Computed values

Crystal  Symmetry  Theory  Result
ordered Cs$_{0.75}$K$_{0.25}$Cl  Pm$\bar{3}$m  rSCAN  CBM effective mass 0.45 m_e
δ-WN  P-6m2  LDA  near-Fermi-level density of states (DOS, window half-width ≈ 0.4 eV) 0.506 states/eV per atom